Calculated properties

- amorphous In-Zn oxide (In:Zn = 1:1), In atom (bonded to 4 O; to 5 O without the defect; 2.71 Å from the defect) at an O vacancy (charge +2; the missing O was bonded to 3 In and 1 Zn; nearest metals Zn at 2.1 Å, In at 2.2 Å, In at 2.5 Å, In at 2.7 Å and Zn at 3.4 Å): r2SCAN meta-GGA (remark: not checked against measurements; a learned potential made the glass; without the cell's charged background, about 0.2 eV higher per unit of positive charge; with the core hole its sign may differ) initial-state In 1s binding-energy shift (relative to its element's mean in the defect-free film) 0.28 eV, initial-state In 1s binding-energy shift (relative to the same atom without the defect) 0.23 eV